Q³ α-cristobalite SiO2(101) surface (4.9 SiOH nm⁻²), band of the Hf-N stretch of N bonded to two C and Hf (mixed with the skeletal bend at N bonded to two C and Hf; rock of CH3 bonded to N; 2 modes per cell) at the reacting site after the step Ge-O-H* + Hf(NMe2)4 → Ge-O-Hf(NMe2)3* + HNMe2 (earlier: GeCl4 binds at O-H and loses Cl as HCl, then H2O replaces the grafted group's Cl with OH, releasing HCl (three times)), in-plane cell area of 1.6 nm²
functional: DFT (PBEsol)
remark: not checked against measurements; the product may have lower forms
surface-normal component of the infrared intensity per cell: 1.7 km/mol